PBE gives Mg2Tm [No. 194] a modulus of rigidity of 25 GPa and a modulus of elasticity of 62 GPa.
r²SCAN gives Ga9Ni11 [No. 83] a modulus of rigidity of 44 GPa and a modulus of elasticity of 122 GPa.
r²SCAN predicts that ReMoWB6 [No. 156] has a modulus of rigidity of 249 GPa and a modulus of elasticity of 597 GPa.
r²SCAN gives KTlCl4 [I41/a] a modulus of rigidity of 6 GPa and a modulus of elasticity of 16 GPa.
r²SCAN gives Ga2OsHf6 [No. 189] a modulus of rigidity of 55 GPa and a modulus of elasticity of 145 GPa.
r²SCAN+rVV10 gives ZnNa2S2 [No. 72] a modulus of rigidity of 16 GPa and a modulus of elasticity of 43 GPa.
r²SCAN gives ScAg2In [Fm-3m] a modulus of rigidity of 28 GPa and a modulus of elasticity of 77 GPa.
r²SCAN+rVV10 gives Al3O4F [Cc] a modulus of rigidity of 126 GPa and a modulus of elasticity of 314 GPa.
r²SCAN predicts that TaPtSi [P-62m] has a modulus of rigidity of 114.9 GPa and a modulus of elasticity of 297 GPa.
r²SCAN predicts that Ir4NiLa [No. 46] has a modulus of rigidity of 86 GPa and a modulus of elasticity of 229 GPa.
r²SCAN gives CeRbS2 [No. 166] a modulus of rigidity of 23.9 GPa and a modulus of elasticity of 60 GPa.
r²SCAN gives Bi4Ni3Pr3 [No. 220] a modulus of rigidity of 30 GPa and a modulus of elasticity of 80 GPa.